Computed values

TaPt (#51), -1% uniaxial strain along [001]
functional: MACE-MPA-0 (machine-learned potential)
volume per atom: 16.4 A^3/atom

CuSc₂InN (#123)
functional: HSE06
volume per atom: 16.2 A^3/atom

HfPtS₂Se₂ (#12)
functional: r2SCAN+rVV10
volume per atom: 22.1 A^3/atom

Sc2GeTe (P63/mmc)
functional: r²SCAN
volume per atom: 23.4 A^3/atom